Within r2SCAN meta-GGA, an O atom (bonded to 1 In and 2 Ga at 1.80 to 2.17 Å) in low-density amorphous InGaZnO4 (5.53 g/cm³) (defect-free, melt-quenched sample 3) (remark: such values missed their lab check; a learned potential made the glass) is found to have a quadrupole coupling C_Q of ¹⁷O of 4.36 MHz and a field-gradient asymmetry η of 0.37.